Simulation summary

r2SCAN on HSE06 geometries gives the (Zr_Al–Ti_Al) defect complex in 2H-AlN (charge -1, spin 1/2, about Cs symmetry, nucleus: Ti with 4 N at 2.01 to 2.09 Å, part of the defect, 2.66 Å from the atom with the most spin) (remark: not checked against measurements; the ground state is unsure) a CQ(⁴⁷Ti) of -33.1 MHz.

r2SCAN on HSE06 geometries predicts that the Y_Ti defect in rutile TiO₂ (charge 0, spin 1/2, about C1 symmetry, nucleus: Ti with 6 O at 1.83 to 2.11 Å, 2.11 Å from the atom with the most spin) (remark: the sign means little, as η is near 1) has a CQ(⁴⁷Ti) of -17.9 MHz.

r2SCAN on HSE06 geometries predicts that the (Ti_Si–S_C) defect complex in 4H-SiC (4H polytype, charge +1, spin 1/2, on the quasi-cubic site of C and the quasi-cubic site of Si, about Cs symmetry, nucleus: Ti with 4 C at 1.97 to 2.40 Å, 1 S at 2.39 Å and 1 Si at 2.64 Å, part of the defect and with the most spin) (remark: not checked against measurements; not fully relaxed) has a CQ(⁴⁷Ti) of 38.9 MHz.

DD-PBE0 on HSE06 geometries predicts that the (Hᵢ–Ti_Mg) defect complex in MgO (Fm3̄m) (charge 0, spin 1/2, about Cs symmetry, nucleus: Ti with 1 H at 1.62 Å and 6 O at 2.15 to 2.18 Å, part of the defect and with the most spin) (remark: not checked against measurements) has a CQ(⁴⁷Ti) of 47.7 MHz.